According to r2SCAN meta-GGA, a freestanding 0.73 nm (111) film of molybdenum (Mo) (#229) (8 atomic layers, with 5.8 N atoms/nm² adsorbed in an ordered layer on the top face, 300 K, current along [10-1], by projection on atomic spheres) has a fraction of the ballistic conductance carried by the adsorbed N atoms of 1.4 %, a G_layer/G_total (ballistic, layer 1 from the top) of 16.3 %, a G_layer/G_total (ballistic, layer 2 from the top) of 9.7 %, a G_layer/G_total (ballistic, layer 3 from the top) of 14.4 %, a G_layer/G_total (ballistic, layer 4 from the top) of 7.5 % and a G_layer/G_total (ballistic, layer 5 from the top) of 8.5 %.